- B1 ZnO, (001) surface, film thickness 4.3 Å: PBEsol ionization energy 5.27 eV; vs lab value: ZnO (P63mc): ionisation energy = 7.82 eV (photothreshold)
- HfSiO4 (I41/amd), (110) surface, 4.7 Å film: PBE ionization energy 7.84 eV
- orthorhombic Ge1 O4 Zr1 (Cmmm, #65), (010) surface, film thickness 10.1 Å: PBE ionization energy 6.94 eV
- Cs2HgO2 (I4/mmm), (110) surface, 6.4 Å film: HSE06@PBE ionization energy 4.74 eV
- Hf1 O4 Zr1, (001)-cut slab, ~8 Å thick ({101} of the parent tetragonal lattice), outermost O replaced by Se: HSE06@PBE ionization energy 6.96 eV
- BiTeI (P63mc), sheet, 1 layer: rVV10 (remark: doubtful) ionization energy 5.66 eV
- hexagonal Ca1 Cu1 P1 (P6₃/mmc, #194), (112̄0) surface, film thickness 8.0 Å: PBEsol ionization energy 3.67 eV
- tetragonal La1 O8 Si2 Ta1 (I4̄m2, #119), (100) surface, film thickness 10.3 Å: PBEsol ionization energy 6.98 eV
- wurtzite AlP (P63mc), (10-10) surface, 10.0 Å film: r2SCAN ionization energy 5.92 eV
- rock-salt CaTe (Fm-3m), (110) surface, 6.7 Å film: revPBE ionization energy 3.81 eV
- In2 S1 Se1, two-dimensional structure: optB86b-vdW ionization energy 6.29 eV
- monoclinic Mg2 O3 Zn1 (C2/m, #12), (100) surface, film thickness 6.4 Å: PBE+D3(BJ) ionization energy 5.31 eV
- bridgmanite (MgSiO₃), (001) surface, film thickness 4.8 Å: LDA ionization energy 6.33 eV
- Ga1 In1 Sb2, (112̄0)-cut slab, thickness ≈ 9 Å, As substituted for the outermost Sb: revTPSS ionization energy 4.90 eV
- Mo1 S2, two-dimensional structure: PBE ionization energy 5.92 eV
- LiCl, (10-10) film, about 14 Å thick, with I for the outermost Cl: PBEsol ionization energy 5.71 eV
- hexagonal C1 Ca1 F1 K1 O3 (P6̄m2, #187), (112̄0) surface, film thickness 10.3 Å: PBE ionization energy 5.69 eV
- monoclinic S2 Se1 Sn2 Te1 (Cm, #8), two-dimensional structure, 2 layers thick: r2SCAN+rVV10 (remark: doubtful) ionization energy 5.72 eV
- chalcopyrite ZnGeP₂ (I4̄2d, #122), (110) surface, film thickness 7.8 Å: HSE03 ionization energy 5.67 eV
- Ga2AlAsSb2 (Imm2), (010) surface, 8.6 Å film: HSE06 ionization energy 5.09 eV
- monoclinic B1 Cs1 Se3 (P2₁/c, #14), (001) surface, film thickness 12.2 Å: PBE ionization energy 4.50 eV
- In2AlSb3 (I-4m2), (100) surface, 9.1 Å film: HSE06@PBE ionization energy 4.90 eV
- rock-salt YN (Fm3̄m, #225), (110) surface, film thickness 8.7 Å: SCAN ionization energy 2.69 eV
- alpha-Ge, (001) surface, H-terminated 5.8 Å slab: rSCAN ionization energy 5.37 eV